Computed values

1. o-hafnia [Pca21, orthorhombic], C replacing O neighboring Sr replacing Hf (C_O–Sr_Hf), in its lowest form at each charge: HSE06 (remark: not checked against measurements) acceptor ionization energy (-/0) 3.39 eV, dε(0/-1)/dP, referenced to the VBM 17 meV/GPa, pressure coefficient of EC − ε(0/-1) -8 meV/GPa
2. GaAl3P4 [P-43m], W on Al's site, an ordered alloy: r2SCAN with HSE06 band edges (remark: spin-orbit coupling matters here, and is left out; less sure for a partly filled d or f shell; a charge may not be stable) double donor level (+/2+) above Ev 0.14 eV, double donor level (+/2+) below Ec 2.17 eV
3. MgAl2O4 spinel [Fd-3m], Ce on Al's site: HSE06 (remark: less sure for a partly filled d or f shell; the host's gap may be too narrow; not checked against measurements) donor level (0/+) above Ev 3.83 eV, donor ionization energy (0/+) 3.35 eV
4. an extra Ir atom in hydrogenated amorphous silicon carbonitride (SiCN:H) with 21% H, mean over cells' lowest sites: r2SCAN (remark: not checked against measurements; the glass is a bond-switching model; the guest binds to a flaw of the glass in some cells; a charge between them is left out, as it didn't stay on the guest) transition level (-/+) above Ev 1.62 eV
5. silicon carbodiimide nitride [Aea2, orthorhombic], Mg replacing C (Mg_C): r2SCAN with HSE06 band edges (remark: the host's gap may be too narrow) double donor level (+/2+) above Ev 2.13 eV, double donor level (+/2+) below Ec 3.64 eV, double acceptor level (2-/-) above Ev 3.50 eV, double acceptor level (2-/-) below Ec 2.27 eV
6. rutile SnO2 [P42/mnm], Al on Sn's site, net spin 1 μB at charge 0 and 0 μB at charge -1: DD-r2SCAN acceptor ionization energy (-/0) 1.42 eV, acceptor level (-/0) below Ec 2.56 eV
7. YAG (YAG) [Ia-3d, cubic], Au replacing Al (Au_Al), on the 24d site with 4 O neighbours at a mean 1.77 Å: r2SCAN with HSE06 band edges (remark: spin-orbit coupling matters here, and is left out; less sure for a partly filled d or f shell; the host's gap may be too narrow) donor level (0/+) above Ev 1.64 eV, donor ionization energy (0/+) 4.61 eV, acceptor ionization energy (-/0) 2.97 eV, acceptor level (-/0) below Ec 3.29 eV, double acceptor level (2-/-) above Ev 3.62 eV, double acceptor level (2-/-) below Ec 2.63 eV
8. interstitial Ir in porous organosilicate glass (SiCOH) (methyl:Si ratio 2:3), mean over cells' lowest sites: PBEsol on r2SCAN geometries (remark: not checked against measurements; the glass is a bond-switching model; inside a band) double donor level (+/2+) above Ev -0.80 eV
9. 4H-SiC [P63mc], N on C's site next to interstitial N, in its lowest form at each charge: r2SCAN (remark: the pair may not be bound; one charge would lose its carrier to a band; not checked against measurements) double donor level (+/2+) above Ev -0.01 eV, dε(+2/+1)/dP, referenced to the VBM 4 meV/GPa, pressure coefficient of EC − ε(+2/+1) -1 meV/GPa
10. silicon, substitutional B neighboring a native Si interstitial (B_Si–Si_i), net spin 1 μB at charge 0 and 0 μB at charge -1: HSE06 (remark: one charge is never the lowest (negative U)) acceptor ionization energy (-/0) 0.79 eV, acceptor level (-/0) below Ec 0.35 eV
11. Ga3AlP4 [P-43m], Sr on Ga's site, an ordered alloy: G0W0 from r2SCAN + r2SCAN relaxation energies (remark: not converged with the cell's size; not checked against measurements) acceptor ionization energy (-/0) 0.65 eV
12. ordered Hf0.5Zr0.5O2 [P21, monoclinic], Re replacing Hf (Re_Hf), an ordered alloy: r2SCAN with HSE06 band edges (remark: spin-orbit coupling matters here, and is left out; less sure for a partly filled d or f shell; an unsure finite-size correction; the host's gap may be too narrow) transition level (5-/3-) above Ev 4.99 eV, transition level (5-/3-) below Ec 0.72 eV